First-principles data

triclinic LiTeBr₄ (No. 2), (010) face by r2SCAN+rVV10 → surface energy γ 0.2 J m-2